Simulation summary

crystal; space group; system; functional; longest Ti–neighbour distance in the first coordination sphere [angstrom]; out-of-plane strain ε⊥ for the (001) orientation [%]
titanium molybdenum silicide Ti3MoSi4; Pm, No. 6; -3% (001) biaxial strain; r2SCAN meta-GGA; 2.762; 3.212